First-principles data

crystal	symmetry	case	functional	remark	result
erbium dititanate pyrochlore(100) slab	-	-	DFT (r2SCAN)	-	specific surface energy 1.74 J m-2
monoclinic Sr3Fe2TeO9	C2/m, no. 12	-	DFT (r2SCAN)	-	net spin moment 0.00 μB per atom
hexagonal molybdenum(IV) sulfide	P63/mmc, no. 194	Ge incorporated on the S sublattice	r²SCAN+rVV10, against HSE06's band edges	relaxed again to a volume 9% larger than its try's	acceptor charge transition level referenced to the VBM 0.03 eV; energy separation between the deepest defect level and the nearest band edge 0.47 eV
tetragonal barium zirconium vanadium oxide Ba16Zr7VO32	P4/mmm, no. 123	-	r²SCAN0	-	E_form -3.38 eV atom⁻¹